Q: What does r²SCAN give for the GdCuHg10Se4S8(011) surface in P1?
A: The surface energy is 0.28 J/m2.

Task: estimate the r²SCAN result for the (011) face of sodium yttrium bromide (Na3YBr6) in P2_1/c.
Answer: surface energy 0.19 J/m2

Q: What does r²SCAN give for the (110) surface of HfTa2C3 in P4/nmm?
A: The surface energy is 1.69 J/m2.

Task: estimate the r²SCAN result for the (10-1) face of K2MgSn intermetallic in P2_1/m.
Answer: surface energy 0.27 J/m2

Task: estimate the r²SCAN result for the (100) surface of NH4CuF3 in I4/mcm.
Answer: surface energy 0.12 J/m2

Task: estimate the r2SCAN+rVV10 result for the (110) surface of CsCaAlTe3 in Cmcm.
Answer: surface energy 0.36 J/m2

Task: estimate the r²SCAN result for the (01-12) surface of Bi2(CN2)3 in R-3c.
Answer: surface energy 0.18 J/m2

Q: What does r²SCAN give for the (021) face of samarium platinum germanide (Sm2Pt3Ge5) in Ibam?
A: The surface energy is 1.03 J/m2.